{"formula": "(100) face of MgO with no preadsorbed species", "case": "etch step CCl4(g) → CCl3 (on 2 Mg) + Cl (on 2 Mg), where the CCl3 is held only through its Cl, with no bond from its C to the surface (CCl4 breaking its C-Cl bond), 1.41 nm² supercell", "xc": "r²SCAN+rVV10", "remark": "the saddle may be that of another motion; charges from the smooth valence density", "Bader charge of the reacting Mg atom at the transition state [e]": 1.68, "Bader charge of the reacting O atom at the transition state [e]": -1.66, "Bader charge of the reacting C atom at the transition state [e]": 0.34, "Bader charge of the reacting Cl atom at the transition state [e]": -0.51}